formula  symmetry  theory  remark  result
thallium tantalum sulfide (Tl4Ta2S11)  #2  r2SCAN+rVV10  -  first-order pressure coefficient of the electronic gap -75.3 meV/GPa; calculated derivative of the band gap with respect to ln V 1.68 eV; calculated derivative of the smallest direct gap with respect to ln V 1.65 eV; inverse volume compressibility 22.3 GPa
La3Ni2Si2N3  I4/mmm  r2SCAN meta-GGA  -  plasma energy 3.59 eV; root-mean-square Fermi velocity 4.68 ×10⁵ m/s; ρ0λ product 18.3 ×10⁻¹⁶ Ω m²; minimum plasma frequency 1.69 eV; maximum plasma energy ħω_p 4.23 eV; best-axis ρλ 13.2 ×10⁻¹⁶ Ω m²
Cu10Te4S13  #8  r2SCAN meta-GGA  -  me* along b 0.71 m0; effective electron mass at 5° to the ab-plane normal 0.73 m0; effective mass of electrons at an angle of 5° to the crystallographic a axis 2.6 m0
Ti8C3P2N3  #164  r2SCAN meta-GGA  -  shortest Ti–C distance 2.10 Å; shortest Ti–N distance 2.12 Å; shortest Ti–P distance 2.48 Å
Sc4Pd5Cu  P4/mmm  r2SCAN meta-GGA  -  density of states at the Fermi energy 0.56 per eV per atom
SnGe2O4  #135  r2SCAN meta-GGA  -  effective hole mass parallel to the ab plane 1.5 m0; mh* (∥ c) 1.2 m0
magnesium nickel boride (MgNi4B4)  #86  r2SCAN meta-GGA  -  product of resistivity and electron mean free path along the least favourable axis 15.2 ×10⁻¹⁶ Ω m²
barium zinc germanide (Ba2ZnGe3)  #69  r2SCAN meta-GGA  -  ratio of absorption cross-section to particle volume for a small sphere suspended in water at wavelengths of 400 to 700 nm 14 μm²/μm³; ratio of absorption cross-section to particle volume for a small sphere suspended in water at wavelengths of 700 to 1350 nm 8.1 μm²/μm³
Y2CuZn4Al3 intermetallic  #115  r2SCAN meta-GGA  metallic, and in good metals electrons carry most of the heat  B/G 2.01; longitudinal wave speed cL 5.16 km s⁻¹; shear-wave speed cs 2.82 km s⁻¹; mean sound velocity vm 3.15 km s⁻¹; θD 358 K; κ_min 0.88 W/(m K)
rubidium copper silver hydride (Rb2CuAgH4)  #70  r2SCAN meta-GGA  -  size of the H NMR quadrupolar coupling CQ 0.027 MHz; highest ν_NQR(H) 0.026 MHz
lanthanum aluminum vanadium selenide (La3AlVSe7)  #173  r2SCAN with spin–orbit coupling  -  orbital moment of V for c-axis magnetisation -0.010 μB; orbital contribution to the V magnetic moment with spins oriented along the a axis -0.010 μB
potassium palladium protactinium telluride (KPdPaTe3)  #63  r2SCAN+rVV10  -  calculated direct band gap 0.61 eV; calculated band gap including spin-orbit coupling 0.29 eV